Simulation summary

A (11-20) thin film of CoPdNi (about 8 Å thick) was studied in DFT (PBEsol), where its calculated band gap equals 0.00 eV.

A (110) slab of vacancy-ordered double perovskite cesium chlorostannate (11.0 Å film) was studied in PBEsol+D3(BJ), where its electron affinity equals 4.22 eV.

Within DFT (PBE), Ge substituting for As in a sheet of TaAsBr (14.3% Ge) (remark: doubtful) is found to have a work function of 3.73 eV.

A (100) slab of monoclinic Y2Sc3N5 in C2/m (14.2 Å film) was studied in MACE-MPA-0 (machine-learned potential), where its surface energy equals 2.49 J/m2.

Within DFT (PBEsol), monoclinic AlPb in C2/m is found to have a lattice constant a of 11.20 Å, a lattice constant b of 3.333 Å, a lattice constant c of 5.437 Å, a density of 8.154 g/cm³, a mean distance to the nearest neighbour of 2.978 Å and a β of the conventional cell of 110.0 °.

A (0001) slab of hexagonal Mn3Sn in P63/mmc (6.5 Å film) was studied in DFT (PBE), where its surface energy equals 1.62 J/m2.

A (110) thin film of AuInSn (about 9 Å thick) was studied in WC (remark: doubtful), where its density of states within about 0.2 eV of the Fermi level equals 0.505 states/eV per atom.

Within DFT (PBE), triclinic Cs4NaLi3Si2O8 in P1 is found to have a volume of 17.5 Å³/atom.